Calculated properties

At the r²SCAN-D4//ωB97X-D3(BJ) level, the gas-phase ligand-exchange reaction VCl₄ + Si₂H₆ → VHCl₃ + SiH₃SiH₂Cl (remark: not checked against measurements) shows a heat of reaction ΔH at 298 K of 63.7 kJ mol⁻¹. According to PBEsol on HSE06 geometries, a pair made of a silicon dopant on an arsenic site and a gallium-on-arsenic antisite defect in gallium arsenide (GaAs) (charge 0, spin 1/2, about C1 symmetry, nucleus: Ga with 3 As at 2.42 to 2.49 Å and 1 Ga at 2.50 Å, 2.5 Å from the atom with the most spin) (remark: sensitive to the k-mesh) has an atomic spin population (Voronoi partitioning) of 0.077 electrons.